Computed values

We ran r2SCAN on ordered HgS0.2Se0.8 (I-4, #82) and found that its lowest optical phonon frequency at Γ (imaginary shown as negative) is 19.00 1/cm.
When Rh2O3(II)-type In2O3 (-1.5% uniaxial strain along [010]) is calculated with r2SCAN+D4, the lowest optical phonon frequency at Γ (imaginary shown as negative) is 94.82 1/cm, the average high-frequency dielectric constant is 4.625 and the mean long-wavelength refractive index is 2.151. In experiments on unstrained In2O3 (Ia-3), the electronic permittivity is 3.95 and the refractive index is 2.043 (single crystal, at 800 nm).